Calculated properties

* monolayer In2Se3 with the α-In2Se3-type structure, +2% equibiaxial strain, relaxation seeded with a polar structure, top/bottom metal coordination 6/4: r2SCAN+rVV10 (remark: not checked against measurements) min. In-Se bond length (In CN 4) 2.51 angstrom, largest In–Se interatomic distance for In with 4 neighbours 2.66 angstrom, min. In-Se bond length (In CN 6) 2.70 angstrom, largest In–Se interatomic distance for In with 6 neighbours 2.90 angstrom